Computed values

Compound; Symmetry; System; Functional; Result
SrWS4; I41/a; -; PET-OMat-S (machine-learned potential); "elastic modulus C44 10.85 GPa; Poisson's ratio (Voigt–Reuss–Hill average) 0.354; polycrystalline P-wave velocity 3.272 km/s; shear sound speed (polycrystalline) 1.554 km/s; θD from the mean sound velocity 173.9 K"
Pb4SSe2Te; P4/mmm; -; GFN1-xTB (tight binding); "elastic modulus C44 10.98 GPa; Poisson's ratio (Voigt–Reuss–Hill average) 0.315; polycrystalline P-wave velocity 4.149 km/s; shear sound speed (polycrystalline) 2.155 km/s; θD from the mean sound velocity 241.2 K"
InGa3AsSb3; R3m; -; PET-OMat-S (machine-learned potential); "elastic modulus C44 22.04 GPa; Poisson's ratio (Voigt–Reuss–Hill average) 0.265; Vickers hardness predicted by an empirical model 3.624 GPa; polycrystalline P-wave velocity 3.775 km/s; shear sound speed (polycrystalline) 2.134 km/s; θD from the mean sound velocity 227.2 K"
EuFeGe3; I4mm; -; SevenNet-l3i5 (machine-learned potential); "elastic modulus C44 22.99 GPa; Poisson's ratio (Voigt–Reuss–Hill average) 0.365; polycrystalline P-wave velocity 4.011 km/s; shear sound speed (polycrystalline) 1.852 km/s; θD from the mean sound velocity 233.8 K"
VCu2Zn; P4/mmm; -; MACE-MPA-0 (machine-learned potential); "elastic modulus C44 91.00 GPa; Poisson's ratio (Voigt–Reuss–Hill average) 0.372; polycrystalline P-wave velocity 4.771 km/s; shear sound speed (polycrystalline) 2.155 km/s; θD from the mean sound velocity 310.1 K"
ScGa₂AlN₄; P4̄m2, no. 115; -; MACE-MPA-0 (machine-learned potential); "elastic modulus C44 66.66 GPa; Poisson's ratio (Voigt–Reuss–Hill average) 0.310; polycrystalline P-wave velocity 7.179 km/s; shear sound speed (polycrystalline) 3.767 km/s; θD from the mean sound velocity 547.1 K"
TiCu₂Zn; Fm3̄m, no. 225; on the lattice of ZrCu2Zn; DFT-PBEsol; "elastic modulus C44 72.29 GPa; Poisson's ratio (Voigt–Reuss–Hill average) 0.299"
PtCoSi; F4̄3m, no. 216; -; DFT-PBEsol; "elastic modulus C44 60.83 GPa; ħω_p (directional average) 6.004 eV; ρ × λ (directional average) 8.852 10⁻¹⁶ Ω m²; Poisson's ratio (Voigt–Reuss–Hill average) 0.340; polycrystalline P-wave velocity 5.314 km/s; shear sound speed (polycrystalline) 2.615 km/s"